Calculated properties

zirconium sulfide (ZrS) (P4/nmm, No. 129) by DFT-PBE → density of states within about 0.2 eV of the Fermi level 0.698 states/eV per atom